DFT results

Co3Zn2Ge2, (0001) film, about 13 Å thick (on the ordered crystal's own axes), with Cd for the outermost Zn by vdW-DF2 -> electron work function 4.30 eV
(110) Pd1 Pt8 surface (space group I4/mmm, no. 139), 11.7 Å film by r²SCAN -> electron work function 5.75 eV
(110) Mn1 Nb1 Ru1 Ti1 surface (space group P4mm, no. 99), 10.7 Å film by r²SCAN -> electron work function 4.55 eV
Cu4 P2 Sc1, (11-20) surface slab, about 8 Å thick (on the ordered crystal's own axes), with Co for the outermost Cu by HSE (remark: doubtful) -> electron work function 4.03 eV